Calculated properties

r2SCAN gives SrTeO3 in P21/c a distance to the next valence band of 0.00 eV.